DFT results

According to DFT (PBE), orthorhombic Sc2Hf5ZrN2 (#38) (ε_biax = -1.5% in the (100) plane) has a DOS within ~0.2 eV of EF of 0.648 states/eV per atom, a total energy per atom referenced to zero strain of 7.000 meV/atom and a mean biaxial stress (tension positive) of -4.085 GPa.
According to MACE-MPA-0+D3(BJ) (machine-learned potential), Mo2S3Te (P-3m1) (P3m1 order with 5% unlike pairs) has a relative energy vs. the P3m1 ordering with 20% heteroatomic pairs of 1.736 meV/atom.
According to r²SCAN+D3(BJ), Sb4SeTe5 (P1) (remark: doubtful: the gap is so narrow that the bands may be inverted) has an effective mass of electrons of 0.19 mₑ.
At the r²SCAN+D4 level, rhombohedral Mg3Al2O6 (#160) (ε_biax = -1.6% in the (0001) plane) (remark: doubtful) shows a harmonic mean of the directional hole effective masses of 4.303 mₑ.